2H-NbS2 in P63/mmc, started as trigonal prismatic (2H) / HISS / theoretical energy gap: 0.00 eV [experiment: band gap = 0 eV (2H, a metal, no gap)]
H4PbNCl3 in R3, rhombohedral / DD-r2SCANH / theoretical energy gap: 4.64 eV
CuNi$_{2}$Sn$_{3}$ in #167, in the Sn$_{3}$CuAg$_{2}$ lattice / DFT-PBEsol / theoretical energy gap: 0.00 eV
Al$_{2}$S$_{2}$Se$_{3}$ in #8, in the In$_{2}$Se$_{3}$S$_{2}$ lattice / rev-vdW-DF2 / theoretical energy gap: 1.17 eV
O$_{2}$Pb in #141 / optPBE-vdW / theoretical energy gap: 0.00 eV [experiment: O2Pb (β, P42/mnm): optical gap = 1.7 eV]
D022 Pt$_{3}$V, antiferromagnetic order between adjacent (001) planes / TM / theoretical energy gap: 0.00 eV
Cd$_{3}$SSe$_{3}$Sn in #8, in the Pb$_{3}$SnSSe$_{3}$ lattice / DFT-HSE06 / theoretical energy gap: 1.00 eV
NaO$_{9}$Rb$_{2}$Ta$_{3}$ in #164 / vdW-DF-C09 / theoretical energy gap: 1.98 eV